Formula, Functional, Remark, n at 1550 nm
Sb49Te51 glass (at.%), r2SCAN with HSE06's shift, a learned potential made the glass, 5.141